Computed values

r2SCAN meta-GGA run on Pr3Cu3Sb4 (I-43d) finished: elastic constant (C11) = 147 GPa, elastic constant (C12) = 42.0 GPa, elastic constant (C44) = 50.7 GPa
r2SCAN meta-GGA run on orthorhombic Mg3Zn2Ga2 (#71) finished: elastic constant (C11) = 67.0 GPa, elastic constant (C12) = 30.3 GPa, elastic constant (C13) = 41.3 GPa, elastic constant (C22) = 147 GPa, elastic constant (C23) = 37.5 GPa, elastic constant (C33) = 126 GPa
r2SCAN+rVV10 run on Y4Sb2TeSe (P2/m) finished: elastic constant (C46) = 22.9 GPa
r2SCAN meta-GGA run on Cr3NiAs4 (P2/m) finished: elastic constant (C44) = 49.6 GPa, elastic constant (C55) = 86.7 GPa, elastic constant (C66) = 91.5 GPa, elastic constant (C15) = 2.1 GPa, elastic constant (C25) = 1.1 GPa, elastic constant (C35) = 1.8 GPa
r2SCAN meta-GGA run on tetragonal LaPt2B2C (lanthanum platinum borocarbide) (#139) finished: elastic constant (C11) = 277 GPa, elastic constant (C12) = 184 GPa, elastic constant (C13) = 141 GPa, elastic constant (C33) = 328 GPa, elastic constant (C44) = 74.4 GPa, elastic constant (C66) = 137 GPa
r2SCAN+rVV10 run on monoclinic Cu(C4H4N2)(SCN) (#4) finished: elastic constant (C11) = 26.9 GPa, elastic constant (C12) = 8.3 GPa, elastic constant (C13) = 15.8 GPa, elastic constant (C22) = 60.3 GPa, elastic constant (C23) = 13.8 GPa, elastic constant (C33) = 32.5 GPa
r2SCAN meta-GGA run on FeNi5P (P4/mmm) finished: elastic constant (C11) = 301 GPa, elastic constant (C12) = 162 GPa, elastic constant (C13) = 158 GPa, elastic constant (C33) = 312 GPa, elastic constant (C44) = 115 GPa, elastic constant (C66) = 125 GPa
r2SCAN meta-GGA run on monoclinic MnAmOTe2 (#12) finished: elastic constant (C44) = 24.6 GPa, elastic constant (C55) = 18.6 GPa, elastic constant (C66) = 37.8 GPa, elastic constant (C15) = -0.8 GPa, elastic constant (C25) = -2.8 GPa, elastic constant (C35) = 7.3 GPa
r2SCAN+rVV10 run on monoclinic C2H8Li2N8O8 (#15) finished: elastic constant (C46) = -5.3 GPa
r2SCAN+U run on triclinic AgCr2O6 (#2) finished: elastic constant (C11) = 70.0 GPa, elastic constant (C12) = 15.9 GPa, elastic constant (C13) = 14.1 GPa, elastic constant (C22) = 35.9 GPa, elastic constant (C23) = 12.0 GPa, elastic constant (C33) = 36.8 GPa
r2SCAN+rVV10 run on triclinic C18H28Cl4N4O10S2Zn (#2) finished: elastic constant (C11) = 24.8 GPa, elastic constant (C12) = 13.9 GPa, elastic constant (C13) = 10.5 GPa, elastic constant (C22) = 20.0 GPa, elastic constant (C23) = 15.0 GPa, elastic constant (C33) = 24.9 GPa
r2SCAN+U run on monoclinic CaLaFeSnO6 (#7) finished: elastic constant (C46) = 3.8 GPa